1. aluminium nitride (AlN), defect pair of a calcium dopant on an aluminum site and the nitrogen vacancy, charge +2, atom: Al with 4 N at 1.83 to 2.12 Å and 3 Al at 2.60 to 2.61 Å, 2.7 Å from the defect: HSE06 ΔSCF on r2SCAN geometries (remark: such values missed their lab check, which had only other elements) Al 2p BE shift vs. pristine crystal 1.41 eV